First-principles data

PBEsol run on La8SiBi5 (I-4, No. 82), neutral interstitial oxygen atom (O_i), 28-atom cell, from the pure elements finished: defect formation energy = -4.52 eV
PBEsol run on ordered In0.5Ga0.25Al0.25N (P-42m, No. 111), neutral aluminum-on-indium antisite (AlIn), 32-atom cell, from the pure elements finished: defect formation energy = -2.79 eV
MACE-MPA-0 (machine-learned potential) run on Ba2SrCa (F-43m), neutral Ba-on-Sr antisite, 32-atom cell, from the pure elements finished: defect formation energy = 0.01 eV
PET-OMAD-S (machine-learned potential) run on HfTiSi4 (F222), neutral Si vacancy (14-fold site), 36-atom cell, from the pure elements finished: defect formation energy = 2.24 eV
SG4 run on Ca2Y3S6 (C2/m), neutral Ca vacancy, 33-atom cell, from the pure elements (remark: doubtful: it includes the strain energy of another functional's geometry) finished: defect formation energy = 2.54 eV
vdW-DF-cx run on Rb2OsF6 (Fm-3m, No. 225), neutral fluorine interstitial (F_i), 36-atom cell, from the pure elements (remark: doubtful: it includes the strain energy of another functional's geometry) finished: defect formation energy = -1.53 eV
PET-MAD-S 1.6+D3(BJ) (machine-learned potential) run on CsBiSTe (R3m, No. 160), neutral cesium vacancy defect (VCs), 28-atom cell, from the pure elements finished: defect formation energy = 2.45 eV
r²SCAN run on Si8C7Ge (F-43m, No. 216), neutral germanium-on-silicon antisite (GeSi) (3-fold site), 64-atom cell, from the pure elements finished: defect formation energy = 1.23 eV
BEEF-vdW run on ordered W0.25Mo0.75Se2 (Imm2, No. 44), neutral tungsten-on-molybdenum antisite (WMo) (site 2 of 2), 24-atom cell, from the pure elements (remark: doubtful: it includes the strain energy of another functional's geometry) finished: defect formation energy = 0.40 eV
SevenNet-0 (machine-learned potential) run on K2UO4 (I4/mmm), neutral O vacancy (2-fold site), 35-atom cell, from the pure elements finished: defect formation energy = 3.71 eV
MS-PBEl run on ordered In0.5Al0.5P (Aem2, No. 39), neutral aluminum interstitial (Al_i), 32-atom cell, from the pure elements (remark: doubtful: it includes the strain energy of another functional's geometry) finished: defect formation energy = 3.88 eV
PBEsol run on SrAuZn2Ga (I4mm, No. 107), neutral gallium interstitial (Ga_i), 25-atom cell, from the pure elements finished: defect formation energy = 1.25 eV
MS1 run on Cu7Si (Fm-3m), neutral Cu vacancy (next to 12 Cu), 32-atom cell, Si-rich (remark: doubtful: it includes the strain energy of another functional's geometry) finished: defect formation energy = 0.80 eV
LDA run on ordered In0.5Ga0.5S0.75Te0.25 (P3m1, No. 156), neutral indium vacancy defect (VIn) (site 1 of 2), 32-atom cell, from the pure elements (remark: doubtful: it includes the strain energy of another functional's geometry) finished: defect formation energy = 3.39 eV
r2SCAN+rVV10 run on NiRhF6 (P312, No. 149), neutral interstitial hydrogen atom (H_i), 24-atom cell, from the pure elements (remark: doubtful: it includes the strain energy of another functional's geometry) finished: defect formation energy = -1.21 eV
MS1 run on Sr3Pt4Ga7 (P-1, No. 2), neutral gallium vacancy defect (VGa) (5-fold site), 28-atom cell, from the pure elements (remark: doubtful: it includes the strain energy of another functional's geometry) finished: defect formation energy = 1.35 eV
r²SCAN run on ZrTiSnS6, neutral tin-on-titanium antisite (SnTi) in a sheet, 36-atom cell, from the pure elements (remark: doubtful) finished: defect formation energy = 3.04 eV
PBEsol run on Zr2MoSi2 (P4/mbm, No. 127), neutral silicon vacancy defect (VSi), 30-atom cell, from the pure elements finished: defect formation energy = 3.67 eV
LDA run on Mo2NiAl5 (P4/mmm, No. 123), neutral nickel vacancy defect (VNi), 32-atom cell, from the pure elements (remark: doubtful: it includes the strain energy of another functional's geometry) finished: defect formation energy = 1.56 eV
HSE06 run on NbMo7 (R-3m, No. 166), neutral interstitial boron atom (B_i), 32-atom cell, Nb-rich (remark: doubtful: it includes the strain energy of another functional's geometry) finished: defect formation energy = 1.40 eV
r2SCAN+rVV10 run on NbCo2Pt (P4/mmm), neutral Co vacancy, 32-atom cell, from the pure elements finished: defect formation energy = 1.82 eV
r²SCAN run on Ag2Al (Cm, No. 8), neutral silver vacancy defect (VAg) (site 3 of 4), 36-atom cell, Al-rich finished: defect formation energy = 0.69 eV
rSCAN run on Mo6PtAg (Pm-3, No. 200), neutral silver-on-platinum antisite (AgPt), 32-atom cell, from the pure elements (remark: doubtful: it includes the strain energy of another functional's geometry) finished: defect formation energy = 2.13 eV
PBEsol run on TiTaW2 (F-43m, No. 216), neutral tungsten vacancy defect (VW) (next to 4 Ti and 4 W), 32-atom cell, from the pure elements finished: defect formation energy = 3.70 eV
HSE06 run on Y3IrAl3SnGe (P3), neutral Al vacancy, 27-atom cell, from the pure elements (remark: doubtful: it includes the strain energy of another functional's geometry) finished: defect formation energy = 2.19 eV
r2SCAN+rVV10 run on Ti3Ru8Al5 (I4mm, No. 107), neutral ruthenium vacancy defect (VRu) (site 1 of 4), 32-atom cell, from the pure elements (remark: doubtful: it includes the strain energy of another functional's geometry) finished: defect formation energy = 2.13 eV
r²SCAN run on SrAu3Sn2 (P-1, No. 2), neutral tin vacancy defect (VSn) (8-fold site), 24-atom cell, from the pure elements finished: defect formation energy = 1.11 eV
HSE06 run on ordered Cu3In0.5Ga0.5 (P-6m2, No. 187), neutral indium-on-copper antisite (InCu) (site 1 of 2), 24-atom cell, from the pure elements (remark: doubtful: it includes the strain energy of another functional's geometry) finished: defect formation energy = 0.97 eV
SevenNet-0 (machine-learned potential) run on Ca6Pt5Au (Immm), neutral Ca vacancy (next to 2 Au, 6 Ca and 6 Pt), 24-atom cell, from the pure elements finished: defect formation energy = 1.72 eV
PBEsol run on ordered Sc0.5In0.5N (Pmmm, No. 47), neutral nitrogen vacancy defect (VN) (next to 2 In and 4 Sc), 24-atom cell, from the pure elements finished: defect formation energy = 2.73 eV
r²SCAN run on ordered AlP0.5As0.5 (C2/m, No. 12), neutral phosphorus vacancy defect (VP), 32-atom cell, from the pure elements finished: defect formation energy = 1.99 eV
PBEsol run on ordered Cd0.8Zn0.2S0.6Se0.4 (Cm, No. 8), neutral interstitial hydrogen atom (H_i), 30-atom cell, from the pure elements finished: defect formation energy = 1.77 eV